Computed values

| Formula | Symmetry | System | Functional | Remark | Formation enthalpy [eV] |
|---|---|---|---|---|---|
| AlGa3InSb5 | Cm, monoclinic | neutral Al-on-Ga antisite defect (Al(Ga)) (site 2 of 3), 30-atom host supercell, chemical potentials taken from the elemental phases | PBE | doubtful | 0.01 |
| Nb2CN | R-3m, rhombohedral | neutral N vacancy (V(N)), 28-atom host supercell, chemical potentials taken from the elemental phases | PBEsol | - | 1.52 |
| In6PAs3Sb2 | P3m1, trigonal | neutral As interstitial (As(i)), 36-atom host supercell, chemical potentials taken from the elemental phases | LDA | doubtful: it includes the strain energy of another functional's geometry | -0.37 |
| LiF | Fm-3m | neutral F vacancy, 32-atom cell, Li-rich | r2SCAN | - | 1.15 |
| 2H-ZnS | - | neutral H interstitial (H(i)), -0.5% biaxial (0001) strain, 36-atom supercell, Zn-rich conditions | PBE+D4 | doubtful: it includes the strain energy of another functional's geometry | 2.26 |
| ordered Sn0.5Ge0.5O2 | I41md, tetragonal | neutral O vacancy (V(O)) (next to 2 Ge and 1 Sn), 36-atom host supercell, chemical potentials taken from the elemental phases | PBE+D3(BJ) | doubtful: it includes the strain energy of another functional's geometry | 3.66 |
| ZnGeP2 | P-4m2, tetragonal | neutral Li interstitial (Li(i)), 32-atom host supercell, chemical potentials taken from the elemental phases | PBEsol | - | -0.12 |
| MoAs | P63/mmc, hexagonal | neutral As vacancy (V(As)), in the molybdenum-rich limit, using a cell of 32 atoms | SevenNet-l3i5 (machine-learned potential) | - | 1.29 |
| Zr2Hf2C3N | R-3m, rhombohedral | neutral C vacancy (V(C)) (next to 3 Hf and 3 Zr), 32-atom host supercell, chemical potentials taken from the elemental phases | PET-OMAD-S (machine-learned potential) | - | 2.06 |
| Bi2ScSbTe6 | Cm, monoclinic | neutral Te vacancy (V(Te)) (site 2 of 6), 30-atom host supercell, chemical potentials taken from the elemental phases | LDA | doubtful: it includes the strain energy of another functional's geometry | 1.96 |
| TaSiAs | P4/nmm, tetragonal | neutral H interstitial (H(i)), 24-atom host supercell, chemical potentials taken from the elemental phases | PET-OMat-S (machine-learned potential) | - | 1.24 |
| ZnSe | I-4m2, tetragonal | neutral Zn vacancy (V(Zn)), -1% biaxial (001) strain, 32-atom supercell, Se-rich conditions | SevenNet-0 (machine-learned potential) | - | 0.87 |
| ordered W0.25Mo0.75Te2 | P-6m2, hexagonal | neutral Te vacancy (V(Te)) (site 4 of 4), 36-atom host supercell, chemical potentials taken from the elemental phases | r2SCAN | doubtful: it includes the strain energy of another functional's geometry | 1.76 |
| ordered Sc0.8Al0.2N | C2/m, monoclinic | neutral N vacancy (V(N)) (next to 6 Sc), 30-atom host supercell, chemical potentials taken from the elemental phases | r2SCAN | doubtful: it includes the strain energy of another functional's geometry | 4.33 |
| WMoTe4 | P-6m2 | neutral Te-on-Mo antisite, 24-atom cell, from the pure elements | PET-OMat-S (machine-learned potential) | doubtful: it includes the strain energy of another functional's geometry | 3.43 |
| Cu | Fm-3m, cubic | neutral O interstitial (O(i)), 27-atom host supercell, chemical potentials taken from the elemental phases | PBE | doubtful | 0.12 |
| GeSi8C3 | P3m1, trigonal | neutral Si vacancy (V(Si)) (site 3 of 8), 36-atom host supercell, chemical potentials taken from the elemental phases | SevenNet-l3i5 (machine-learned potential) | doubtful: it relaxed to a cell whose proportions differ from the given one's by over 8% | -0.08 |
| Cu4NH | P-42m, tetragonal | neutral Li interstitial (Li(i)), referenced to the elemental phases, 24 atoms per supercell, biaxial ε∥ = +1.2% in (001) | vdW-DF2 | doubtful: it relaxed to a cell whose proportions differ from the given one's by over 8% | -0.75 |
| TiCoSb | R3m | neutral Co-on-Sb antisite, under -2% of biaxial strain in the (111) plane (on the ordered crystal's own axes), 24-atom cell, from the pure elements | PBEsol | - | 4.00 |
| Cd5Zn2SSe6 | R3m | neutral Cd vacancy (site 5 of 5), 42-atom cell, from the pure elements | PBE | doubtful: it includes the strain energy of another functional's geometry | 2.93 |
| MgSnO2 | P21/m, monoclinic | neutral Sn vacancy (V(Sn)), 32-atom host supercell, chemical potentials taken from the elemental phases | revPBE+D3(BJ) | doubtful: it includes the strain energy of another functional's geometry | 4.20 |
| CrNb2B2 | P4/mbm, tetragonal | neutral Nb vacancy (V(Nb)), 30-atom host supercell, chemical potentials taken from the elemental phases | PET-OMat-S (machine-learned potential) | - | 5.49 |
| ordered Ge0.2Si0.8 | R3m, rhombohedral | neutral Si-on-Ge antisite defect (Si(Ge)) (site 2 of 2), in the silicon-rich limit, using a cell of 40 atoms | SCAN | doubtful: it includes the strain energy of another functional's geometry | 0.03 |
| TiZrHfN3 | P3m1, trigonal | neutral Ti vacancy (V(Ti)), 24-atom host supercell, chemical potentials taken from the elemental phases | PBEsol | - | 3.59 |
| Al2Cd | I4/mmm | neutral Cd vacancy, 27-atom cell, Cd-rich | PBE | - | 0.43 |
| ordered Ge0.1Si0.9 | I-4m2, tetragonal | neutral Ge vacancy (V(Ge)), in the germanium-rich limit, using a cell of 50 atoms | PBE | doubtful: it includes the strain energy of another functional's geometry | 3.02 |
| Ni3CoSi8 | Cmmm, orthorhombic | neutral Si vacancy (V(Si)) (next to 4 Ni), 24-atom host supercell, chemical potentials taken from the elemental phases | PBEsol | - | 1.57 |
| NbFeS4 | P-6m2, hexagonal | neutral H interstitial (H(i)), 24-atom host supercell, chemical potentials taken from the elemental phases | vdW-DF-cx | doubtful: it includes the strain energy of another functional's geometry | 1.17 |
| Si2CGe | P3m1, trigonal | neutral Si-on-C antisite defect (Si(C)), 36-atom host supercell, chemical potentials taken from the elemental phases | PBE | - | -0.71 |
| TiHf3C2N2 | R3m, rhombohedral | neutral Hf vacancy (V(Hf)) (site 3 of 3), 32-atom host supercell, chemical potentials taken from the elemental phases | LDA | doubtful: it includes the strain energy of another functional's geometry | 6.20 |
| ε-Ti2N | P42/mnm | neutral Ti vacancy, 24-atom cell, Ti-rich | PET-OMat-S (machine-learned potential) | - | 3.58 |
| AlTi3N4 | P3m1, trigonal | neutral Li interstitial (Li(i)), 32-atom host supercell, chemical potentials taken from the elemental phases | PBEsol | - | 1.18 |